compound & symmetry & system & functional & remark & cell spin magnetic moment [μ_B] & largest local magnetic moment (spin contribution) [μ_B] \\
\hline
InBiO$_{4}$ & #13 & neutral indium-on-bismuth antisite defect (In$_\text{Bi}$), 24-atom cell & rMS-RPBEl & - & 2 & 0.638 \\
W2MoSe2Te4 & P-6m2 & neutral Se-on-Mo antisite, 36-atom cell & DFT (LDA) & - & 0.001 & 0.000 \\
CrGaF$_{4}$ & #15 & lead on the gallium site (Pb$_\text{Ga}$), 1 in 6 & DFT-PBEsol & - & 19 & 2.650 \\
BaCo$_{2}$S$_{3}$ & #63 & nitrogen on the sulfur site (N$_\text{S}$) (4-fold site), 1 in 12 & DFT-HSE06 & - & 19 & 2.427 \\
B$_{5}$P$_{2}$As$_{2}$Sb & #160 & neutral missing arsenic atom (v$_\text{As}$) (site 1 of 2), 30-atom cell & WC & doubtful: the moment doesn't fit the electron count, so bands are partly filled on this k-mesh & 0.862 & 0.046 \\
ZrVO$_{4}$ & #12 & neutral missing oxygen atom (Va$_\text{O}$) (site 1 of 4), 36-atom cell & r²SCAN+rVV10 & - & 8 & 1.488 \\
MgSeO4 & I-4 & Nb substituting for Se, 1 in 8 & DFT-r2SCAN & - & 1 & 0.238 \\
CaCuPtO$_{4}$ & #74 & chlorine on the oxygen site (Cl$_\text{O}$) (4-fold site), 1 in 16 & LDA+U & - & 3 & 0.532 \\